Calculated properties

clean Cu(111) + 1.5 S/nm², recoil ejection of CuS from the surface, outward-normal kick to the whole CuS group incl. shared ligands, 9 Cu-Cu and 2 S-Cu bonds to the surface, Cu 1.60 Å below the highest atom, 0.66 nm² cell, 0 K, single trajectory at 9.019 eV recoil
functional: r²SCAN molecular dynamics
rise of the CuS (at 118.97 fs): 3.51 Å
rise of the CuS (at 146.37 fs): 4.02 Å
rise of the CuS (at 176.28 fs): 4.52 Å